Calculated properties

According to LAK + Boltzmann transport with a constant mean free path, VP2 (space group C2/m) (r2SCAN structure, axes b < c < a) (remark: the same calculation in r2SCAN missed its lab check; a component's sign depends on the scattering that is assumed) has an ordinary R_H at 295 K (low-field limit, directional average, negative if electron-like) of -2.66 ×10⁻¹⁰ m³/C.